Calculated properties

formula; symmetry; case; method; remark; result; experimental value
defect chalcopyrite cadmium gallium telluride; -; biaxial ε∥ = -2%, (100) plane; GGA-PBEsol; -; "directionally averaged hole effective mass (harmonic mean) 0.184 m_0; strain energy Es 4.444 meV/atom; average in-plane stress (tensile positive) -1.108 GPa"; -
GeBi2Te4; -; sheet; PW91; -; directionally averaged hole effective mass (harmonic mean) 0.587 m_0; -
CaPbHfTiO6; Pm; at 6 GPa; optB88-vdW; doubtful; directionally averaged hole effective mass (harmonic mean) 0.913 m_0; -
InAl4N5; R-3m; -2.25% biaxial strain in the (0001) plane, other dimensions held; GGA-PBEsol; -; "directionally averaged hole effective mass (harmonic mean) 0.653 m_0; strain energy Es 19.94 meV/atom; average in-plane stress (tensile positive) -16.06 GPa"; -
Cd8SSe7; Pm; [100]–[010] shear strain: +3%; GGA-PBE; -; directionally averaged hole effective mass (harmonic mean) 0.221 m_0; -
aluminum telluride; R3; -; PBEsol+D3(BJ); -; directionally averaged hole effective mass (harmonic mean) 0.386 m_0; -
Sr3MgPtO6; R-3c; -; GGA-PBE; doubtful; directionally averaged hole effective mass (harmonic mean) 1.835 m_0; -
In2TeSe; R3m; -; mBJ; -; directionally averaged hole effective mass (harmonic mean) 0.224 m_0; -
LaAlO3; Imma; -; GGA-PBEsol; doubtful; directionally averaged hole effective mass (harmonic mean) 1.528 m_0; -
Ga7P6As; Imm2; -2% axial strain in the [100] direction; DFT-LDA; -; directionally averaged hole effective mass (harmonic mean) 0.192 m_0; -
Sr3GeSe4; Pm-3m; -; GGA-PBE; -; directionally averaged hole effective mass (harmonic mean) 0.145 m_0; -
Ba3SrNb2O9; P6_3/mmc; at 6 GPa; GGA-PBE; -; directionally averaged hole effective mass (harmonic mean) 2.401 m_0; -
magnesium niobate; Cmmm; -; GGA-PBEsol; doubtful; directionally averaged hole effective mass (harmonic mean) 1.279 m_0; -
10H-zinc sulfide; P6_3mc; -; GGA-PBEsol; -; directionally averaged hole effective mass (harmonic mean) 0.388 m_0; ZnS (phase not stated): hole mass = 0.58 m_e (300 K, zincblende and wurtzite not distinguished)
HfSi3O8; Cmmm; -; GGA-PBE; -; directionally averaged hole effective mass (harmonic mean) 1.711 m_0; -
W3MoS4Se4; Pm; +1.5% axial strain in the [010] direction; GFN1-xTB (tight binding); -; "directionally averaged hole effective mass (harmonic mean) 0.733 m_0; strain energy Es 2.067 meV/atom; applied uniaxial stress (σ > 0 for tension) 2.425 GPa"; -
W2Se3Te; -; ultrathin sheet, strained +1.6% along both in-plane axes; RPBE; -; directionally averaged hole effective mass (harmonic mean) 0.429 m_0; -
molybdenum diselenide; -; ultrathin sheet, using the MoS2 cell parameters; GGA-PBEsol; -; directionally averaged hole effective mass (harmonic mean) 0.784 m_0; -
BaSrTi2O6; Pmm2; -; GGA-PBEsol; doubtful; directionally averaged hole effective mass (harmonic mean) 1.265 m_0; -
Sr2HfTiO6; Pmm2; biaxial ε∥ = -1.5%, (001) plane; GGA-PBE; doubtful; directionally averaged hole effective mass (harmonic mean) 1.275 m_0; -
yttrium oxide; P2_1/m; -; GLLB-SC; -; directionally averaged hole effective mass (harmonic mean) 1.509 m_0; -
MgCdS2; R-3m; -0.8% uniaxial strain along [11-20]; GGA-PBE; doubtful; directionally averaged hole effective mass (harmonic mean) 0.762 m_0; -
Al5P3As2; R3m; -; r2SCAN+D4; -; directionally averaged hole effective mass (harmonic mean) 0.332 m_0; -
AlB2N3; Fmm2; -; rev-vdW-DF2; -; directionally averaged hole effective mass (harmonic mean) 1.109 m_0; -